DFT results

gaseous BeMe2, name: dimethylberyllium by ωB97M-V without VV10//ωB97X-D3(BJ) -> μ_tot 0.00 D
gaseous MoHF4 by PBE0-D3(BJ) -> dipole moment of the molecule, μ 0.35 D, HOMO level -7.91 eV, computed H-L gap 3.72 eV, ZPVE 42.7 kJ/mol, S°_298 340 J/(mol K), strongest IR band position (harmonic) 690 1/cm
gaseous Ti((CH3)3CNH)Br3 by ωB97X-D3(BJ) -> μ_tot 4.27 D
gaseous GeF3Cl, name: chlorotrifluorogermane by ωB97M-V without VV10//ωB97X-D3(BJ) -> μ_tot 1.33 D
isolated neutral Sr–Y diatomic system, lowest electronic state found, positive when Y carries the partial positive charge by scalar-relativistic r²SCAN -> dipole moment function μ(R) at R = 0.3 Å -0.39 D, dipole moment function μ(R) at R = 0.35 Å -0.22 D, dipole moment function μ(R) at R = 0.4 Å -0.26 D, dipole moment function μ(R) at R = 0.45 Å -0.39 D, dipole moment function μ(R) at R = 0.5 Å -0.23 D, dipole moment function μ(R) at R = 0.6 Å -0.30 D
gaseous SrF, name: strontium monofluoride by ωB97M-V without VV10//ωB97X-D3(BJ) -> μ_tot 3.41 D
gaseous Ir(NH2), name: amidoiridium by ωB97M-V without VV10//ωB97X-D3(BJ) -> μ_tot 0.08 D
an isolated pair of neutral Li and F atoms, lowest electronic state found, positive if the F end is positive by scalar-relativistic r²SCAN -> dipole moment function μ(R) at R = 1.2 Å -4.67 D
gaseous RhCp(NH3), name: ammine(cyclopentadienyl)rhodium by ωB97M-V without VV10//ωB97X-D3(BJ) -> μ_tot 5.07 D
gaseous Si(CH3)3(NHSi(OSiH3)2(OSi(CH3)3)) by ωB97X-D3(BJ) -> μ_tot 1.17 D
gaseous B(vinyl)Cl2, name: dichloro(vinyl)borane by ωB97M-V without VV10//ωB97X-D3(BJ) -> μ_tot 1.89 D
gaseous Y(EtCp), name: (ethylcyclopentadienyl)yttrium by ωB97M-V without VV10//ωB97X-D3(BJ) (remark: a ground state's spin is unsure) -> μ_tot 1.35 D
isolated neutral P–Xe diatomic system, lowest electronic state found, positive when Xe carries the partial positive charge by scalar-relativistic r²SCAN -> dipole moment function μ(R) at R = 3.25 Å 0.56 D, dipole moment function μ(R) at R = 3.5 Å 0.33 D, dipole moment function μ(R) at R = 3.75 Å 0.18 D
isolated neutral P–Sb diatomic system, lowest electronic state found, positive when Sb carries the partial positive charge by scalar-relativistic r²SCAN -> dipole moment function μ(R) at R = 0.7 Å 3.82 D, dipole moment function μ(R) at R = 0.8 Å 3.90 D, dipole moment function μ(R) at R = 0.9 Å 2.99 D, dipole moment function μ(R) at R = 1 Å 2.17 D, dipole moment function μ(R) at R = 1.1 Å 1.55 D, dipole moment function μ(R) at R = 1.2 Å 1.10 D
gaseous SiH2(CF3), name: dihydrido(trifluoromethyl)silicon by ωB97M-V without VV10//ωB97X-D3(BJ) -> μ_tot 2.24 D
gaseous PO2(OH), name: hydroxodioxophosphorus by ωB97M-V without VV10//ωB97X-D3(BJ) -> μ_tot 3.25 D
gaseous TaCl4(NHMe) by PBE0-D3(BJ) -> dipole moment of the molecule, μ 3.16 D, HOMO level -8.23 eV, computed H-L gap 4.99 eV, ZPVE 156.1 kJ/mol, S°_298 455 J/(mol K), strongest IR band position (harmonic) 363 1/cm
gaseous Rh(MeCp)(C2H4), name: (ethylene)(methylcyclopentadienyl)rhodium by ωB97M-V without VV10//ωB97X-D3(BJ) -> μ_tot 1.00 D
gaseous InF3(py), py: pyridine by PBE0-D3(BJ) -> dipole moment of the molecule, μ 8.81 D, HOMO level -9.11 eV, computed H-L gap 6.58 eV, ZPVE 253.4 kJ/mol, S°_298 455 J/(mol K), strongest IR band position (harmonic) 591 1/cm
gaseous Al(nacnac)3, nacnac: N,N'-dimethyl-2,4-pentanediiminato by PBE0-D3(BJ) -> dipole moment of the molecule, μ 0.13 D, HOMO level -4.97 eV, computed H-L gap 4.43 eV, ZPVE 1542.5 kJ/mol, S°_298 798 J/(mol K), strongest IR band position (harmonic) 1631 1/cm
gaseous ZnH(OSiMe3), name: hydrido(trimethylsiloxo)zinc by ωB97M-V without VV10//ωB97X-D3(BJ) -> μ_tot 0.91 D
gaseous Ti(C8H13O3)2(OiPr)2 (C8H13O3 has SMILES CC([O-])=CC(=O)OC(C)(C)C), from the crystal with space group C2/c, 2 formula units per primitive cell, hypothetical packing copied from the Zr analogue, an ordered model of a disordered crystal by rev-vdW-DF2 -> total dipole moment μ_tot 3.87 D, average Ti–O bond length 1.979 Å
gaseous Mo(CH2CHCHCH2)3 by PBE0-D3(BJ) -> magnitude of the electric dipole moment, μ 0.48 D, HOMO energy -5.43 eV, computed H-L gap 4.52 eV, zero-point vibrational energy 697.9 kJ/mol, absolute entropy at 298 K and standard pressure 454 J/(mol K)
gaseous TiF2 by PBE0-D3(BJ) -> dipole moment of the molecule, μ 2.06 D, HOMO level -5.77 eV, computed H-L gap 3.24 eV, ZPVE 9.0 kJ/mol, S°_298 279 J/(mol K), strongest IR band position (harmonic) 744 1/cm